rhombohedral C₂Mo₂N₃Ti₃ (R3m) (under an applied pressure of 16 GPa) was studied in rSCAN, where its calculated bandgap equals 0.00 eV.